First-principles data

BaAu2GeTe4 in I222, Al_Ge center, sublattice concentration 1/4 | r²SCAN | calculated largest energy gap near the Fermi level 0.360 eV | calculated energy of the lowest unoccupied state relative to the highest occupied state 0.000 eV
Ba3Zn2NiO6 in C2 | HISS | calculated energy band gap 3.9 eV
RhSbSe4, P substituting for Se (next to 1 Rh and 2 Sb) in a sheet, 1 in 24 | HSE06 (remark: doubtful) | calculated largest energy gap near the Fermi level 0.724 eV
Ga2PBi in I-42d, (110) surface plane, thickness t = 4.2 Å | r²SCAN | ionization potential (IP) 5.1 eV
MgAu2Sn in Fm-3m, (110) surface plane, thickness t = 4.8 Å | r²SCAN | ⟨dNN⟩ 2.841 Å | film thickness (nucleus to nucleus) 2.814 Å | minimum interatomic distance 2.812 Å
Pd4Te in P-42_1c, (110) surface plane, thickness t = 15.2 Å | vdW-DF3-opt1 (remark: doubtful: it includes the strain energy of another functional's geometry) | specific surface energy 0.8 J/m²
K3TaSeTe3 in R3m | M11 | calculated largest energy gap near the Fermi level 6.503 eV | calculated energy of the lowest unoccupied state relative to the highest occupied state 6.503 eV
CaAg2Zn2 in I4/mmm, Au substituting for Ag, 1 in 10 | r²SCAN+D4+SOC | substitution energy -0.7 eV
HfAg3 in P4/nmm, (100) surface plane, thickness t = 9.6 Å | SG4 | density of states within about 0.2 eV of the Fermi energy 0.472 states/eV per atom
WCo2Ni in I-4m2 | SevenNet-0 (machine-learned potential) | elastic constant C44 113.5 GPa | Poisson's ratio (Hill) 0.368 | speed of sound (longitudinal, polycrystalline) 5.253 km s⁻¹ | transverse sound velocity vt of the polycrystalline aggregate 2.402 km s⁻¹ | Debye temperature (elastic) 353.8 K
Mg3NiO4 in Cmmm | MACE-MPA-0 (machine-learned potential) | G_Hill 108.8 GPa | isotropic Young's modulus in the Voigt–Reuss–Hill (VRH) scheme 265.7 GPa | Poisson's ratio (Hill) 0.221 | speed of sound (longitudinal, polycrystalline) 8.498 km s⁻¹ | transverse sound velocity vt of the polycrystalline aggregate 5.086 km s⁻¹ | Debye temperature (elastic) 787.0 K
ReSTe in P-1, sheet, 1 layer | r²SCAN+D3(BJ) | formation energy -0.3 eV atom⁻¹